First-principles data

## Ag2SeP (R-3m), P = 7.5 GPa
PBE results
theoretical band gap: 0.00 eV

## Mn2STe (P2_1/m)
PBE results
average volume per atom: 20.1 Å3/atom

## Li5TaO5 (C2/m)
MACE-MPA-0 (machine-learned potential) results
ΔH_f: -2.46 eV atom⁻¹

## NbSi3C2Ge2 (P3m1)
rev-vdW-DF2 results
ΔH_f: 0.18 eV atom⁻¹